Computed values

Cu in Fm3̄m (pure shear stress on the (001) plane in the [100] direction) was studied in DFT-r2SCAN, where its strain along the plane normal under 1.4% shear equals 0.1 %, its strain along the plane normal under 3.5% shear equals 0.4 %, its strain along the plane normal under 7% shear equals 1.5 %, its strain along the plane normal under 8.8% shear equals 2.2 %, its strain along the plane normal under 10.5% shear equals 3.0 % and its strain along the plane normal under 11.2% shear equals 3.4 %.
The etch step *RhBr + *Br → RhBr2(g) (the Rh is an adatom, and takes Br from the terrace) on Rh(111) with 4.0 Br per nm² on its terrace (0.99 nm² cell) was studied in r²SCAN+rVV10 (remark: r2SCAN+rVV10's magnetism here may be an artefact), where its interatomic Rh-Br distance in the activated complex (bond made by the reaction) equals 3.30 Å, its length of the shortest of 3 scissile Rh-Br bonds in the transition-state geometry equals 2.48 Å, its Rh–Br separation at the saddle point (longest of 3 bonds broken in the reaction) equals 4.00 Å and its ν_imag of the transition state (lower bound) equals 44 cm^-1.
Within TASK, Al₂O₃/GaN(0001) interface with a nearby nitrogen vacancy (GaN side of interface 1, the Ga-face (0001) of GaN facing Al₂O₃, 4.1 Å in, 4 Ga neighbours) (remark: one site in one model; a metastable level in HSE06; the same calculation in HSE06 missed its lab check) is found to have a +3/+2 trap level above the GaN valence band edge of 0.03 eV.
Within DFT-HSE06, the H interstitial near the interface between HfO₂/SiO₂ and Si₀.₅Ge₀.₅(001) strained to Si (3.0 Å into the amorphous SiO2 from interface 2, the first interface of SiO2 with HfO2, bonded to 1 O at charge +1, bonded to 1 Si at charge -1) (remark: one site in one model; one charge is only metastable; a lower state of another sort isn't counted; this method missed its lab check; includes rebonding) is found to have an offset ΔQ of the potential energy minima in the configuration coordinate diagram, +1/-1 of 18.2 amu^½ Å.
Within DFT-PBEsol, Co-vacancy-assisted migration of Co-site Nb in alpha-Co (path: the lowest for long-range travel) (remark: a rival form or path lies close; the same calculation in RPBE missed its lab check) is found to have a migration volume ΔVm = ∂Em/∂P of 2.2 Å3, a strain derivative of the migration barrier for biaxial strain in the (001) plane (tensile positive) of -23 meV/%, a minimum strain derivative of the migration barrier over orientations, uniaxial stress along [100] (tensile strain positive) of -53 meV/% and a highest change in migration barrier per unit tensile strain over all orientations, uniaxial stress along [100] of 57 meV/%.
Interstitial Cl (Clᵢ) in Al₂Ti in Cmmm (with lattice parameters ordered a < b) was studied in PBEsol + defect scattering theory (remark: not checked against measurements; a host atom left its site as it relaxed), where its Δρ0,avg/c in the dilute limit equals 36.5 μΩ cm per at.%.
The reaction Ru(EtCp)2 → C14H17Ru* + H* (by C-H scission; Ru(EtCp)2 = bis(ethylcyclopentadienyl)ruthenium) at a full inhibitor layer of aniline (bound by aniline → C6H6N* + ½ H2; 2.6 per nm²) on bare Mo(110) (1.54 nm² cell) was studied in r²SCAN+rVV10 (remark: not checked against measurements; an unconfirmed saddle), where its transition-state energy relative to the separated reactants equals 1.80 eV, its ETS − EIS, with the adsorbed state as initial state (IS) equals 2.61 eV and its ETS(inhibited) − ETS(uninhibited), each at its best site equals 4.89 eV.
Within r²SCAN-D4//ωB97X-D3(BJ), the gas-phase dissociative ionization e⁻ + TeO2Br → TeO2⁺ + Br + 2 e⁻ (remark: not checked against measurements) is found to have a minimum energy thermochemically required for the reaction at 0 K of 11.72 eV.